{"compound": "hydroxylated wurtzite ZnO(0001) with 5.6 bridging OH/nm²", "system": "reaction O-H* + Zn(acac)2 → O-Zn(acac)* + Hacac (first ligand exchange), 1.08 nm² slab cell", "method": "rev-vdW-DF2//r2SCAN+rVV10", "remark": "not checked against measurements; the polar slab has an unscreened field", "E_rxn (separated products vs. separated reactants) [eV]": -0.11, "reaction energy ΔE, separated reactants → adsorbed products (before desorption) [eV]": -0.75, "desorption energy E_des (gaseous product) [eV]": 0.63}
{"compound": "reaction Ru(acac)3* + H* → Ru(acac)2* + Hacac* on Al/Ru-terminated RuAl(110)", "system": "Hacac: acetylacetone (enol), acac: acetylacetonate", "method": "r2SCAN+rVV10//rev-vdW-DF2", "remark": "this method puts whole depositions too far uphill; the slab's lower magnetic state isn't used", "reaction energy at infinite separation of the adsorbed species [eV]": -0.23}
{"compound": "the reaction Ti(CH3)2(Cp)* → Ti(CH3)2* + (Cp)* on Si/Ti-terminated Ti5Si3(0001)", "method": "optB88-vdW//rev-vdW-DF2", "remark": "this method puts whole depositions too far uphill; the program warned about an electronic state", "reaction energy at infinite separation of the adsorbed species [eV]": -0.04}
{"compound": "reaction Ni(CH2CHCH2)(Cp)* → Ni(CH2CHCH2)* + (Cp)* on Al/Ni-terminated NiAl(110) precovered with 12.8 Al per nm²", "system": "simulation cell of 0.94 nm² in the surface plane", "method": "optB88-vdW//rev-vdW-DF2", "remark": "this method puts whole depositions too far uphill; the surface itself rearranges", "reaction energy at infinite separation of the adsorbed species [eV]": -1.01}
{"compound": "the reaction Co(tmeda)(C2H4)* → Co(tmeda)* + C2H4* on Co(0001)", "system": "tmeda: tetramethylethylenediamine", "method": "RPBE//rev-vdW-DF2", "remark": "this method puts whole depositions too far uphill", "reaction energy at infinite separation of the adsorbed species [eV]": -0.72}
{"compound": "reaction Si2H6* → 2 SiH3* on Ni/Si-terminated NiSi(111) precovered with 1.9 (Cp) per nm²", "system": "simulation cell of 1.54 nm² in the surface plane", "method": "rev-vdW-DF2", "remark": "not checked against measurements", "reaction energy at infinite separation of the adsorbed species [eV]": -1.43}
{"compound": "decomposition of adsorbed CHC(O)CCHCHC to adsorbed CCHCHCCO and adsorbed CH on the Pt(111) surface", "method": "RPBE//rev-vdW-DF2", "remark": "not checked against measurements", "reaction energy at infinite separation of the adsorbed species [eV]": -0.67}
{"compound": "α-cristobalite SiO2(101) at a hydroxyl coverage of 4.9 nm⁻² (one OH per silanol Si)", "system": "reaction Ga-O-H* + SiMe3(NMe2) → Ga-O-SiMe3* + HNMe2 (next cycle's ligand exchange; following O-H* + GaMe3 → O-GaMe2* + CH4 and then O-GaMe2* + H2O → O-GaMe(OH)* + CH4 and then O-GaMe(OH)* + H2O → O-Ga(OH)2* + CH4; the grafted Ga is bonded to one O and one OH of the surface), periodic cell with a 1.63 nm² cross section", "method": "RPBE//r2SCAN+rVV10", "remark": "not checked against measurements; the starting surface has a lower form", "energy of reaction ΔE_r (reactants and products both separated) [eV]": -0.64, "energy of the separated products relative to the separated reactants for the best site identified [eV]": -0.55, "ΔE (separated reactants → adsorbed products, before desorption) [eV]": -0.41, "desorption energy of the gaseous byproduct [eV]": -0.23}